[r2SCAN meta-GGA] Bi2F11La [Ibam, no. 72]: quadrupole coupling size (Bi) = 46.2 MHz, highest NQR line (Bi) = 7.70 MHz